Simulation summary

Q: What does DFT (r2SCAN) give for tetragonal Sc2NbGaC (No. 123)?
A: The volume is 16.8 Å³/atom.

Q: What does hybrid DFT (HSE06) give for orthorhombic Ga3AlAsP3 (No. 25)?
A: The volume is 21.0 Å³/atom.